First-principles data

Sc5CoNi4 (110) (P4/mmm), 4.4 Å film; HSE; total magnetic moment per atom: 0.07 Bohr magnetons per atom
Sc2Cr2CSi2 (100) (C2/m), 4.2 Å film; r²SCAN (remark: doubtful: the cell isn't fully relaxed); total magnetic moment per atom: 1.23 Bohr magnetons per atom
MoVPt2Se8 (P2), sheet, 2 layers; r²SCAN; total magnetic moment per atom: 0.08 Bohr magnetons per atom
Fe7Ni2, (0001)-oriented film, about 7 Å thick ({111} on the underlying cubic axes), with Co for the outermost Fe; HSE; total magnetic moment per atom: 2.32 Bohr magnetons per atom
Ba2TbSbO6 (110) (Fm-3m), 6.0 Å film; PBEsol+SOC; total magnetic moment per atom: 0.59 Bohr magnetons per atom
GdCuO2, (11-20)-oriented film, about 7 Å thick (on the ordered crystal's own axes), with Ga for the outermost Gd; HSE; total magnetic moment per atom: 0.88 Bohr magnetons per atom
CrAl2, (001)-oriented film, about 12 Å thick; GGA-PBEsol; total magnetic moment per atom: 0.81 Bohr magnetons per atom
MnCo4Ge6 (001) (I-42m), 12.8 Å film; GGA-PBEsol; total magnetic moment per atom: 0.42 Bohr magnetons per atom
IrIn2BiO8 (010) (Cmmm), 10.4 Å film; GGA-PBEsol (remark: not the ground state); total magnetic moment per atom: 0.14 Bohr magnetons per atom
Ru4Co4Ni3Rh (Fmm2); GGA-PBEsol; total magnetic moment per atom: 0.61 Bohr magnetons per atom
AgCrTe2 (11-20) (R-3m), 5.9 Å film; GGA-PBEsol; total magnetic moment per atom: 0.75 Bohr magnetons per atom
NiV2O6 (010) (Amm2), 10.7 Å film; HSE; total magnetic moment per atom: 0.22 Bohr magnetons per atom
NbFe4B2, (100)-oriented film, about 8 Å thick (on the ordered crystal's own axes), with Co for the outermost Fe; GGA-PBEsol; total magnetic moment per atom: 0.28 Bohr magnetons per atom
Tl2CrF6 (10-11) (P-3m1), 10.4 Å film; WC; total magnetic moment per atom: 0.22 Bohr magnetons per atom
Mn2Ga2Si, (0001) film, about 10 Å thick (on the ordered crystal's own axes), with Pb for the outermost Ga; GGA-PBEsol; total magnetic moment per atom: 0.61 Bohr magnetons per atom
RuTlF6 (R-3m), (11-20) surface, 11.5 Å film; DFT-LDA; total magnetic moment per atom: 0.38 Bohr magnetons per atom
GdCu2Ge2 (100) (I4/mmm), 8.1 Å film; HSE; total magnetic moment per atom: 1.48 Bohr magnetons per atom
PtV2Te6 (C2/m); r2SCAN+D3(BJ)-ATM; total magnetic moment per atom: 0.36 Bohr magnetons per atom
Co3Zn (P4/mmm); PBEsol+SOC; total magnetic moment per atom: 1.11 Bohr magnetons per atom
FeCoZn, (110)-oriented film, about 10 Å thick; HSE; total magnetic moment per atom: 1.51 Bohr magnetons per atom
TaVSn2Se8 (P-1); r2SCAN+D3(BJ)-ATM; total magnetic moment per atom: 0.15 Bohr magnetons per atom
TaCrAlC, (10-10) film, about 8 Å thick (on the ordered crystal's own axes), with Zr for the outermost Al; HISS; total magnetic moment per atom: 0.52 Bohr magnetons per atom
YMn2Si2 (100) (I4/mmm), 3.8 Å film; optB86b-vdW; total magnetic moment per atom: 1.03 Bohr magnetons per atom
RbTmO2 (11-20) (R-3m), 3.4 Å film; HSE; total magnetic moment per atom: 0.50 Bohr magnetons per atom